Formula	Space group	Theory	Remark	Result
Lu₃O₄At	No. 123	PET-MAD-S 1.6 (machine-learned potential)	-	G_VRH 41.96 GPa; E_Hill 104.4 GPa; C11 200.2 GPa; C12 67.54 GPa; C13 11.92 GPa; C33 93.97 GPa
Cs₂TeO₂F₄	No. 139	SevenNet-l3i5 (machine-learned potential)	doubtful: the cell's symmetry or starting geometry may have kept it from a lower structure	G_VRH 5.03 GPa; E_Hill 13.44 GPa
Pt₄Co₄Ga	No. 139	MACE-MPA-0 (machine-learned potential)	-	G_VRH 91.12 GPa; E_Hill 239.4 GPa; C11 329.0 GPa; C12 127.1 GPa; C13 177.6 GPa; C33 307.7 GPa
Ga₂Al₄N₃As₃	No. 156	PET-OMat-S (machine-learned potential)	-	G_VRH 41.22 GPa; E_Hill 107.1 GPa; C11 128.3 GPa; C12 51.18 GPa; C13 67.14 GPa; C33 194.3 GPa
BeCd₅S₂Te₄	No. 156	PET-OMat-S (machine-learned potential)	-	G_VRH 13.17 GPa; E_Hill 35.69 GPa; C11 56.55 GPa; C12 31.07 GPa; C13 29.15 GPa; C33 80.56 GPa
H2Mg2O3	P-3m1	rev-vdW-DF2	-	G_VRH 38.72 GPa; E_Hill 96.77 GPa; C11 207.0 GPa; C12 58.91 GPa; C13 8.30 GPa
Ag₂Se	No. 63	PBEsol	-	G_VRH 9.56 GPa; E_Hill 25.80 GPa; Poisson's ratio (Voigt–Reuss–Hill average) 0.349; speed of sound (longitudinal, polycrystalline) 2.338 km s⁻¹; polycrystalline transverse sound velocity 1.126 km s⁻¹
SrSb4O6Br2	I4/mmm	rVV10	-	G_VRH 20.32 GPa; E_Hill 53.44 GPa; C11 124.7 GPa; C12 74.64 GPa; C13 24.85 GPa; C33 38.65 GPa
In₄Ga₂P₃As₃	No. 156	PBEsol	-	G_VRH 31.96 GPa; E_Hill 82.13 GPa; C11 110.8 GPa; C12 42.77 GPa; C13 35.52 GPa; C33 124.2 GPa
Ba₄AsI₅	No. 71	PBEsol	-	G_VRH 8.78 GPa; E_Hill 22.48 GPa; Poisson's ratio (Voigt–Reuss–Hill average) 0.280; speed of sound (longitudinal, polycrystalline) 2.477 km s⁻¹; polycrystalline transverse sound velocity 1.370 km s⁻¹
TiMo₄Cu	No. 216	MACE-MPA-0 (machine-learned potential)	-	G_VRH 59.56 GPa; E_Hill 158.3 GPa; C11 214.2 GPa; C12 124.3 GPa; C44 71.91 GPa; Poisson's ratio (Voigt–Reuss–Hill average) 0.329
VCo₂Pb	No. 225	r2SCAN	doubtful: this method may have relaxed the cell to another structure than the given one	G_VRH 46.36 GPa; E_Hill 127.6 GPa